{"compound": "TlBa2InO5", "space_group": "Ima2", "method": "DFT-r2SCAN", "effective mass of electrons [m₀]": 0.29}
{"compound": "hexagonal As2 Ba3 Ca3 P4", "space_group": "P-62m, no. 189", "method": "r²SCAN+rVV10 shifted to the HSE06 gap", "n(0)": 2.74, "high-frequency dielectric constant": 7.49, "index of refraction at 589 nm": 3.34, "Δn (long-wavelength limit)": 0.564, "birefringence Δn at 589 nm": 1.096, "photon energy at which the direct absorption coefficient reaches 1 μm⁻¹ [eV]": 1.75}